First-principles data

| Crystal | Symmetry | System | Functional | Remark | Result |
|---|---|---|---|---|---|
| wet-etch reaction in which liquid water breaks the Si-Si bond of silicon modeled as a Si(SiH₃)(OH)₂-SiH₃ cluster | - | 2 further explicit waters, in pure water, direct path with no adduct | ωB97M-V/SMD//B3LYP-D4 | this method missed its lab check; a lower path may exist | ΔE‡_elec(gas) contribution to ΔG‡ (25 °C) 122.9 kJ mol⁻¹; continuum solvation component of the Gibbs free energy barrier at 25 °C -67.6 kJ mol⁻¹; vibrational zero-point term in the activation Gibbs energy at T = 25 °C -1.1 kJ mol⁻¹; finite-temperature enthalpy correction to the Gibbs free energy barrier (without ZPVE) at 25 °C -1.8 kJ mol⁻¹; -TΔS term in the Gibbs free energy barrier at 25 °C 43.7 kJ mol⁻¹ |
| 4H-silicon carbide | - | Be-H pair (Be_Si–Hᵢ), in its lowest form at each charge | DD-r2SCAN | not checked against measurements | relaxation volume of the defect with charge 0 3.1 Å^3; dE_f/dε for biaxial strain in the (001) plane, tension positive, q = 0 8 meV/%; strain derivative of the defect formation energy for uniaxial stress along [100] (tensile strain positive), charge state 0, minimum over defect orientations -33 meV/%; dE_f/dε for uniaxial stress ∥ [100] (ε > 0 in tension, q = 0, max. over orientations) 21 meV/% |
| amorphous GaZnO_x (Ga/Zn = 1/5) | - | O atom (bonded to 4 Zn; 3.42 Å from the defect) at an O vacancy holding two H (charge 0; as two H on metals; the missing O was bonded to 1 Ga and 3 Zn; nearest metals Zn at 1.6 Å, Ga at 2.0 Å, Zn at 2.2 Å, Zn at 2.3 Å and Ga at 3.3 Å) | LAK on r2SCAN geometries | such values missed their lab check; a learned potential made the glass | electric quadrupole coupling constant C_Q of the O-17 nucleus 1.65 MHz |
| one additional N atom incorporated in an amorphous Ir₄₅Ta₅₅ matrix | - | mean over cells, without zero-point energy | r2SCAN | not checked against measurements; for H in metallic glasses such barriers are mostly above the measured ones; a learned potential made the glass | permeation activation energy E_P per atom with respect to N₂ gas 0.37 eV; diffusion activation energy E_D 2.98 eV |
| Si₃H₈ adsorbate on Si-terminated NiSi₂(111) bearing 15.6 Ni atoms nm⁻² | - | 1.15 nm² cell | optB88-vdW//rev-vdW-DF2 | the same calculation in rev-vdW-DF2 missed its lab check on clean surfaces; an adsorbate has partly split; it may split as it lands; it binds differently on the clean surface | change in adsorption energy relative to the clean surface (positive = weaker binding) -2.23 eV |
| amorphous GaZnO_x (Ga/Zn = 2/1) | - | O atom (bonded to 3 Ga; 3.51 Å from the defect) at interstitial H (charge +1; as a hydroxyl; nearest metals Ga at 2.3 Å, Ga at 2.4 Å, Ga at 2.6 Å, Zn at 2.6 Å and Zn at 3.0 Å) | r2SCAN | not checked against measurements; a learned potential made the glass; without the cell's charged background, about 0.2 eV higher per unit of positive charge; with the core hole its sign may differ | O 1s XPS binding energy shift (initial-state approximation) referenced to the mean of all O sites in the defect-free film 0.29 eV; initial-state O 1s core-level shift (CLS) from the same atom's binding energy in the pristine structure 0.05 eV |
| molybdenum mononitride | #62 | In in an interstitial position (Inᵢ) | r2SCAN | not checked against measurements; the perfect host can distort, which makes this less sure; it pushes an atom of Mo off its site | E_sol(In) vs. bulk In 10.80 eV |
| bare Ru(0001) following iodine adsorption, 1.3 × 10¹⁴ cm⁻² I added | - | 0.76 nm² cell | r2SCAN+rVV10 | - | initial mean Bader charge of surface Ru later bonded to 1 added I -0.06 e; Q_Bader (mean, after modification) of surface Ru bonded to 1 added I -0.01 e; d_bb(Ru–Ru), mean over intact back bonds, before modification, surface Ru bonded to 1 added I 2.656 Å; mean bond distance from surface Ru carrying 1 added I to its back-bonded Ru neighbours, intact bonds, after modification 2.676 Å |
| the reaction Ru(CO)4* → Ru(CO)3* + CO* on Ru/Si-terminated CsCl-type RuSi(110) precovered with 4.1 I per nm² | - | 0.97 nm² cell | rev-vdW-DF2 | this method missed its lab check on clean surfaces' barriers; the saddle has no imaginary mode on a rigid slab; the saddle is mainly another motion than the bond's breaking | energy barrier for the surface reaction from the adsorbed initial state 0.43 eV; transition-state energy referenced to the vapour-phase reactant -1.91 eV |
| amorphous InZnO_x (In/Zn = 1/5) | - | O atom (bonded to 2 In and 1 Zn; to 2 In and 2 Zn without the defect; 3.16 Å from the defect) at interstitial H (charge -1; as H on metal; nearest metals Zn at 1.7 Å, In at 1.9 Å, In at 2.8 Å, Zn at 2.8 Å and Zn at 2.9 Å) | LAK on r2SCAN geometries | such values missed their lab check; a learned potential made the glass; usually not the lowest form at this charge | electric quadrupole coupling constant C_Q of the O-17 nucleus 2.15 MHz |
| H/Si(110) (initially one H atop each surface Si) with 7.2 × 10¹⁴ cm⁻² of the H replaced by F | - | recoil ejection of SiF from the surface, kick along the outward normal to the group SiF as a whole, which has 3 Si-Si bonds to the surface and whose Si lies 1.33 Å below the highest atom, 1.25 nm² cell at 0 K, one trajectory after a recoil of 8.874 eV | r2SCAN molecular dynamics | - | magnetization integrated over the atomic spheres of the SiF at 115.29 fs 0.17 Bohr magnetons; magnetization integrated over the atomic spheres of the SiF at 155.79 fs 0.29 Bohr magnetons |
| In-Ga-Zn oxide (amorphous, 2:3:1 metal atomic ratio) | - | In atom (bonded to 5 O; 3.53 Å from the defect) at an O vacancy holding two H (charge +2; as one H on metal and a hydroxyl; the missing O was bonded to 2 In and 1 Ga; nearest metals Ga at 1.8 Å, In at 2.1 Å, In at 2.5 Å, Ga at 2.9 Å and Zn at 3.1 Å) | HSE06 on r2SCAN geometries | such values missed their lab check, which had only other elements; a learned potential made the glass | quadrupole coupling constant C_Q of ¹¹⁵In 324 MHz |
| ligand redistribution BBr₃(g) + GeH₄(g) → BHBr₂(g) + GeH₃Br(g) | - | - | ωB97X-D3(BJ) | - | B–H internuclear separation for the new bond in the first-listed product 1.19 Å; Mayer bond order (MBO) of the newly formed B–H bond in the first product 0.99; Hirshfeld partial charge on the B atom of the first product 0.12 e; d(Ge–Br) of the new bond in the second product 2.30 Å; MBO(Ge–Br) for the new bond in the second product 1.01; Hirshfeld partial charge q(Ge) in the second product 0.30 e |
| beta-Ga2O3 | C2/m | Fe on Ga's site next to Ge on Ga's site, charge 0, spin 2, on the Ga site with 4 O at a mean 1.84 Å and the Ga site with 6 O at a mean 2.00 Å, about C1 symmetry, nucleus: O with 3 Ga at 1.84 to 2.02 Å and 1 Fe at 2.19 Å, 2.19 Å from the atom with the most spin | r2SCAN on HSE06 geometries | - | spin-up minus spin-down electron count in the atom's Voronoi cell 0.040 electrons |
| amorphous In-Ga-Zn oxide (In:Ga:Zn = 2:1:3) | - | O atom (bonded to 1 In, 1 Ga and 2 Zn; 3.03 Å from the defect) at an O vacancy with one H 3.7 Å away (charge +1; as H on metal; the missing O was bonded to 3 In and 2 Zn; the metals nearest to the vacant site are Zn at 2.2 Å, In at 2.2 Å, In at 2.3 Å, In at 2.5 Å and Zn at 2.5 Å) | r2SCAN | such values missed their lab check; a learned potential made the glass | electric quadrupole coupling constant C_Q of the O-17 nucleus 4.75 MHz; electric field gradient asymmetry parameter 0.30 |
| hydroxylated α-cristobalite SiO₂(101) (single silanols, 4.9 OH/nm²) | - | band of the O-H stretch of hydrogen-bonded OH bonded to Si (2 modes per cell) at the reacting site before the step Hf-O-H* + SiH(NMe2)3 → Hf-O-SiH(NMe2)2* + HNMe2 (earlier: HfCl4 binds at O-H and loses Cl as HCl, then H2O replaces the grafted group's Cl with OH, releasing HCl (three times)), 1.6 nm² cell | PBEsol | not checked against measurements | IR intensity per cell with the field normal to the surface 530 km/mol |
| Zn₂SnO₄ (P₄₁₂₂) doped to 1.5×10²¹ cm⁻³ with Ta on the Sn sublattice (12.5% of sites) | - | periodic array of neutral dopants, at the undoped r2SCAN lattice, no spin-orbit coupling | TASK on r2SCAN geometries | the same calculation in HSE06 missed its lab check | c-axis electron conductivity mass of the pristine host under equivalent rigid-band n-type doping 0.482 mₑ; optical effective mass for E ⊥ c (pure host, rigid bands, equal electron count) 0.489 mₑ |
| zinc-blende indium phosphide | #216 | In-on-P antisite defect (In_P), charge +4 | r2SCAN | such values missed their lab check, which had only other elements; one k-point can split like atoms by about 0.3 eV | mean initial-state P 2p binding energy shift of 3 atoms at 5.0 Å from the defect centre, relative to the pristine crystal 0.95 eV |
| Ta_2 on clean Ge(100)-p(2×2) with buckled dimers | - | lowest form found, including any reaction with the surface | rev-vdW-DF2 | the same calculation in r2SCAN+rVV10 missed its lab check; an atom lies within the surface; the lowest form lies wholly beneath the top layer; it reacts with the surface, and a lower structure may well be missing | E/atom above the bulk metal 1.08 eV |
| zirconium carbide | #225 | platinum impurity atoms dissolved, rich limits set by the pure elements or spontaneous vacancies, ignoring other compounds | optB86b-vdW on r2SCAN geometries | the same calculation in r2SCAN missed its lab check | equilibrium activation energy Q for diffusion via C vacancies in the Zr-rich limit, measured from its lowest-energy site 3.22 eV; equilibrium E_a for C-vacancy-assisted diffusion from the ground-state site, C-rich 4.76 eV |
| SnO₂ in non-crystalline form | - | one H2 molecule, at one cell's lowest site, centred 2.32 Å from the nearest atom of the undisturbed glass, closest contact H to O 2.01 Å, at rest | r2SCAN+rVV10 | a learned potential made the glass; for the intact gas, which may also react with the glass | overall charge on the molecule by Bader partitioning 0.00 e; molecular bond length 0.754 Å; max. glass-atom displacement 0.09 Å; glass-network distortion energy ΔE_dist 0.05 eV |
| reaction MoF6(g) + 14 SiHCl3(g) → MoSi2(s) + 21/2 SiCl4(g) + 3/2 SiF4(g) + 7 H2(g) | - | - | RPBE//rev-vdW-DF2 | this method missed its lab check, putting depositions too far uphill | reaction energy (electronic) -6.11 eV; reaction free energy at 200 °C with each gas at 1 bar -7.35 eV; reaction free energy at 300 °C with each gas at 1 bar -7.55 eV; reaction free energy at 400 °C with each gas at 1 bar -7.76 eV |
| wurtzite gallium nitride | - | B-vacancy pair (B_Ga–V_N), net spin 0 μB at charge +3 and 1 μB at charge +2 | r2SCAN | one charge is never the lowest (negative U); this method missed its lab check | ε(3+/2+) − E_v 0.27 eV; E_c − ε(3+/2+) 2.10 eV |
| CuAl intermetallic | #12 | H at a vacancy of Cu near Cu on Al's site, replacing one 4i Al atom whose nearest neighbor is Cu at 2.43 Å, cell with β = 125° | RPBE + defect scattering theory | not checked against measurements | Δρ_0,avg/c in the dilute limit 7.48 μΩ cm per at.% |